First-principles data

With r2SCAN, we obtain for a Ga dangling bond with three N back-bonds and added NH2 near the Si3N4 interface on the polar faces of GaN (Ga-face GaN(0001)/Si3N4, interface no. 1, 0.6 Å on the GaN side) (remark: one site in one model; its depth differs with its charge; this method missed its lab check) a bond length N-H (q = 0) of 1.015 Å, a harmonic N-H bond-stretching frequency, q = 0 of 3396 cm⁻¹, an anharmonic ν̃(N–H) stretch, charge state 0 of 3195 cm⁻¹, a harmonic N-D stretch wavenumber at charge state 0 of 2481 cm⁻¹ and an anharmonic ν(N-D), q = 0 of 2374 cm⁻¹.